Simulation summary

K2HfZr2S6 in C2/m by HSE06 → calculated band gap 0.00 eV
intermetallic YRhGa in Pnma, No. 62 by r2SCAN → spectral extent of optical hyperbolicity 0.00 eV, average interband ε₂ between 800 and 2500 nm 40